First-principles data

RbNbOCl4 [C2]; a calculation of effective masses (r2SCAN on HSE06+D3's structure, without spin-orbit coupling); hole mass in the lightest direction: 1.81 mₑ; hole mass in the heaviest direction: 9.54 mₑ; holes' distance to the next band at their edge: 0.12 eV; electrons' least distance to the next band, among the states near their edge: 0.71 eV; holes' least distance to the next band, among the states near their edge: 0.01 eV
TaH (tantalum monohydride) [Cmc21], element: H; PET-OMat, harmonic (on a structure that the potential relaxed and DFT didn't); lowest optical phonon at Γ (negative if imaginary) by a learned potential: 87 cm⁻¹; highest phonon at Γ without the LO shift by a learned potential: 1381 cm⁻¹; lowest phonon among the waves that double the cell (negative if imaginary) by a learned potential: 52 cm⁻¹; most imaginary phonon (negative, or 0 if there is none) by a learned potential: 0 cm⁻¹; top of the phonon spectrum by a learned potential: 1404 cm⁻¹; mean phonon frequency by a learned potential: 709 cm⁻¹
Br6Na2Pd [P-31m]; r2SCAN+rVV10; calculated least direct gap: 1.46 eV
KLuS3Zn [Cmcm]; HSE06+D3; volume: 22.5 Å³/atom
NOY2 [R-3m]; DFT (r2SCAN); volume: 14.2 Å³/atom
PbPt3Tl2 [P6/mmm]; DFT (r2SCAN); volume: 22.3 Å³/atom
BaSn(BO3)F [Pm]; hybrid DFT (HSE06); calculated least direct gap: 3.35 eV
AuNiSb2 [P-3m1]; DFT (r2SCAN); share of sunlight that a flat surface absorbs: 32 %; plasmonic quality −ε1/ε2 at 350 nm: 0.59; reflectance at 350 nm: 59 %; transmittance of daylight through a film 10 nm thick: 20 %; contrast of the reflectance between polarisations at 350 nm: 7 points